Computed values

formula  symmetry  system  theory  remark  result
rhombohedral Na2PdBr6  R-3  -  PET-OMat-S+D3(BJ) (machine-learned potential)  -  stiffness matrix element C44 10.44 GPa; Poisson's ratio ν_H in the Hill approximation 0.297
tetragonal NbPt2Al3  P4/mmm  -  PET-OMat-S (machine-learned potential)  -  stiffness matrix element C44 79.52 GPa; Poisson's ratio ν_H in the Hill approximation 0.372; v_L (polycrystal) 4.723 km/s; transverse elastic wave velocity in the polycrystal 2.132 km/s; Debye characteristic temperature from elastic data 287.6 K
Fe4CoNi15  P4/mmm  -  MEAM (force field)  -  stiffness matrix element C44 111.8 GPa; Poisson's ratio ν_H in the Hill approximation 0.285; v_L (polycrystal) 6.004 km/s; transverse elastic wave velocity in the polycrystal 3.292 km/s; Debye characteristic temperature from elastic data 488.7 K
Na2TlAsO4  I-42m  on the lattice of Na2TlPO4  DFT-PBEsol  -  stiffness matrix element C44 -78.65 GPa
tetragonal Co4Ni3  I4/mmm  -  EAM (force field)  -  stiffness matrix element C44 110.7 GPa; Poisson's ratio ν_H in the Hill approximation 0.323; v_L (polycrystal) 5.578 km/s; transverse elastic wave velocity in the polycrystal 2.852 km/s; Debye characteristic temperature from elastic data 427.2 K
tetragonal ErSnO  P4/nmm  -  MACE-MPA-0 (machine-learned potential)  -  stiffness matrix element C44 10.45 GPa; Poisson's ratio ν_H in the Hill approximation 0.332
hexagonal Sn4C2AsSe  P-6m2  -  MACE-MPA-0 (machine-learned potential)  -  stiffness matrix element C44 34.16 GPa; Poisson's ratio ν_H in the Hill approximation 0.356; v_L (polycrystal) 4.276 km/s; transverse elastic wave velocity in the polycrystal 2.023 km/s; Debye characteristic temperature from elastic data 256.8 K
tetragonal Ta2Pt9Ni  P4/mmm  -  EAM (force field)  -  stiffness matrix element C44 58.87 GPa; Poisson's ratio ν_H in the Hill approximation 0.410; v_L (polycrystal) 3.673 km/s; transverse elastic wave velocity in the polycrystal 1.433 km/s; Debye characteristic temperature from elastic data 195.3 K
trigonal RuAl5  P-3m1  -  MACE-MPA-0 (machine-learned potential)  -  stiffness matrix element C44 32.73 GPa; Poisson's ratio ν_H in the Hill approximation 0.308; v_L (polycrystal) 5.903 km/s; transverse elastic wave velocity in the polycrystal 3.110 km/s; Debye characteristic temperature from elastic data 413.8 K
tetragonal Cu2HgSiSe4  I-42m  -  DFT-PBEsol  -  stiffness matrix element C44 34.47 GPa; Poisson's ratio ν_H in the Hill approximation 0.339; v_L (polycrystal) 4.034 km/s; transverse elastic wave velocity in the polycrystal 1.991 km/s; Debye characteristic temperature from elastic data 237.3 K
tetragonal Mn4PdAl5  P4/mmm  -  PET-OMat-S (machine-learned potential)  -  stiffness matrix element C44 105.8 GPa; Poisson's ratio ν_H in the Hill approximation 0.273; v_L (polycrystal) 6.616 km/s; transverse elastic wave velocity in the polycrystal 3.700 km/s; Debye characteristic temperature from elastic data 514.9 K
trigonal RbMgCrF6  P312  -  PET-OMat-S (machine-learned potential)  -  stiffness matrix element C44 12.90 GPa; Poisson's ratio ν_H in the Hill approximation 0.301; v_L (polycrystal) 4.320 km/s; transverse elastic wave velocity in the polycrystal 2.304 km/s; Debye characteristic temperature from elastic data 298.7 K
tetragonal WCo2Pt  P4/mmm  -  SevenNet-0 (machine-learned potential)  -  stiffness matrix element C44 101.7 GPa; Poisson's ratio ν_H in the Hill approximation 0.363; v_L (polycrystal) 4.995 km/s; transverse elastic wave velocity in the polycrystal 2.315 km/s; Debye characteristic temperature from elastic data 330.1 K
rhombohedral PdAgSn6  R-3  -  PET-OMat-S (machine-learned potential)  -  stiffness matrix element C44 13.67 GPa; Poisson's ratio ν_H in the Hill approximation 0.382; v_L (polycrystal) 3.061 km/s; transverse elastic wave velocity in the polycrystal 1.337 km/s; Debye characteristic temperature from elastic data 152.4 K
Ir3Zn4  R-3m  -  PET-OMat-S (machine-learned potential)  -  stiffness matrix element C44 31.87 GPa; Poisson's ratio ν_H in the Hill approximation 0.373; v_L (polycrystal) 4.084 km/s; transverse elastic wave velocity in the polycrystal 1.838 km/s; Debye characteristic temperature from elastic data 248.6 K
trigonal Ni7Pd2  P-31m  -  MACE-MPA-0 (machine-learned potential)  -  stiffness matrix element C44 73.68 GPa; Poisson's ratio ν_H in the Hill approximation 0.318; v_L (polycrystal) 5.617 km/s; transverse elastic wave velocity in the polycrystal 2.904 km/s; Debye characteristic temperature from elastic data 422.0 K
rhombohedral Cr6AgSe8  R-3  -  SevenNet-l3i5 (machine-learned potential)  -  stiffness matrix element C44 20.24 GPa; Poisson's ratio ν_H in the Hill approximation 0.350; v_L (polycrystal) 3.675 km/s; transverse elastic wave velocity in the polycrystal 1.765 km/s; Debye characteristic temperature from elastic data 222.1 K
tetragonal CuGa2AsSe2  I-4m2  -  PET-MAD-S 1.6 (machine-learned potential)  -  stiffness matrix element C44 42.16 GPa; Poisson's ratio ν_H in the Hill approximation 0.284; v_L (polycrystal) 4.413 km/s; transverse elastic wave velocity in the polycrystal 2.424 km/s; Debye characteristic temperature from elastic data 286.0 K
Ba4TaNbO9  P3c1  -  MACE-MPA-0 (machine-learned potential)  -  stiffness matrix element C44 16.15 GPa; Poisson's ratio ν_H in the Hill approximation 0.350; v_L (polycrystal) 4.007 km/s; transverse elastic wave velocity in the polycrystal 1.925 km/s; Debye characteristic temperature from elastic data 245.2 K
Zn7S2Te5  R3m  -  MACE-MPA-0 (machine-learned potential)  -  stiffness matrix element C44 17.99 GPa; Poisson's ratio ν_H in the Hill approximation 0.305; v_L (polycrystal) 3.804 km/s; transverse elastic wave velocity in the polycrystal 2.014 km/s; Debye characteristic temperature from elastic data 223.3 K
tetragonal Co2AgNi  P4/mmm  -  EAM (force field)  -  stiffness matrix element C44 71.81 GPa; Poisson's ratio ν_H in the Hill approximation 0.354; v_L (polycrystal) 4.776 km/s; transverse elastic wave velocity in the polycrystal 2.270 km/s; Debye characteristic temperature from elastic data 324.3 K
trigonal U2PN2  P-3m1  -  DFT-PBEsol  doubtful: the cells may be in different spin or electronic states, so their differences needn't come from the stated change  stiffness matrix element C44 122.1 GPa
WC-type ZrSe  -  -  PET-OMat-S (machine-learned potential)  -  stiffness matrix element C44 112.0 GPa; Poisson's ratio ν_H in the Hill approximation 0.228; v_L (polycrystal) 5.577 km/s; transverse elastic wave velocity in the polycrystal 3.313 km/s; Debye characteristic temperature from elastic data 400.9 K
tetragonal EuNiGa6  P4/mmm  -  MACE-MPA-0 (machine-learned potential)  -  stiffness matrix element C44 34.79 GPa; Poisson's ratio ν_H in the Hill approximation 0.269; v_L (polycrystal) 3.958 km/s; transverse elastic wave velocity in the polycrystal 2.226 km/s; Debye characteristic temperature from elastic data 278.0 K